First-principles data

crystal & space group & observed & theory & computed E_gap [eV] \\
\hline
cassiterite (SnO2) & - & band gap = 3.5 eV (rutile) & GGA-PBEsol & 0.9 \\
Cu2Sn3 & P-3m1 & - & HSE03 & 0.0 \\